Computed values

Compound	System	Functional	Remark	Initial-state Ga 1s binding-energy shift (relative to its element's mean in the defect-free film) [eV]	Initial-state Ga 1s binding-energy shift (relative to the same atom without the defect) [eV]
low-density non-crystalline InGaZnO4 (mass density 5.53 g/cm³)	Ga atom (bonded to 5 O; 3.71 Å from the defect) at an O vacancy (charge +2; the missing O was bonded to 1 Ga and 3 Zn; nearest metals Ga at 2.3 Å, Zn at 2.6 Å, Zn at 3.1 Å, Zn at 3.5 Å and Ga at 3.6 Å)	DFT-r2SCAN	not checked against measurements; a learned potential made the glass; without the cell's charged background, about 0.2 eV higher per unit of positive charge; with the core hole its sign may differ	-0.57	-0.22